When YFe2NiGa4 (No. 166) is calculated with LDA, the net magnetic moment μ is 0.38 μ_B/atom.

When Cu3BiO4 (P63/mmc) is calculated with HSE06+D3(BJ) (remark: doubtful), the net magnetic moment μ is 0.25 μ_B/atom.

When Ti3Fe3CN5 (No. 156) (constrained to the Ti3Al3CN5 lattice) is calculated with r²SCAN, the net magnetic moment μ is 0.55 μ_B/atom.

We ran WC on potassium pentachlorooxomolybdate(V) (K2MoOCl5) (No. 107) (uniaxially strained by -2% along [100]) and found that its net magnetic moment μ is 0.11 μ_B/atom.

We ran r²SCAN on corundum-type V2O3 (R-3c) (+3.38% shear strain between [0001] and [11-20]) and found that its net magnetic moment μ is 0.80 μ_B/atom.

When LiFeHfSnO6 (No. 146) is calculated with HSEsol (remark: not the ground state), the net magnetic moment μ is 0.50 μ_B/atom.

When TiOsFeAl (No. 216) is calculated with PBEsol, the net magnetic moment μ is 0.21 μ_B/atom.

We ran PBEsol on MnCoSn (Cmcm) and found that its net magnetic moment μ is 1.14 μ_B/atom. In the lab, MnCoSn (Ni2In type, P63/mmc) shows a saturation moment per atom of 0.7 μB.

We ran HSE06 on MnTcF6 (Fm-3m) (spins alternating (111) planes) (remark: doubtful: the run may have ended in a false, metastable or unconverged electronic or spin state) and found that its net magnetic moment μ is 0.12 μ_B/atom.

When Mn5CoIn6 (No. 71) is calculated with BEEF-vdW, the net magnetic moment μ is 1.24 μ_B/atom.

When CoPd3 (No. 139) is calculated with HSE06, the net magnetic moment μ is 0.77 μ_B/atom. As measured, CoPd3 (phase not stated) has a saturation moment per atom of 0.85 μB (extrapolated to 0 K and infinite field, magnetic induction).

We ran PBEsol+SOC on L12 Ni3Fe (Pm-3m) (+4.5% biaxial strain in the (111) plane) and found that its net magnetic moment μ is 1.20 μ_B/atom. In experiments on unstrained Fe0.25Ni0.75 (Pm-3m), the saturation moment per atom is 1.22 μB (single crystal, 300 K, atomically ordered, volume magnetization).

When NbCo4B2 (Cmmm) (spins ferromagnetic) is calculated with r²SCAN, the net magnetic moment μ is 0.76 μ_B/atom.

We ran LDA on SrPbZrVO6 (No. 216) (constrained to the SrCaZrVO6 lattice) and found that its net magnetic moment μ is 0.07 μ_B/atom.

When Nb3Mn5Co3Zn (P3m1) (-0.75% uniaxial strain along [0001]) is calculated with PBEsol, the net magnetic moment μ is 0.09 μ_B/atom.

We ran HSE12s on TiMnPd6 (No. 123) and found that its net magnetic moment μ is 0.59 μ_B/atom.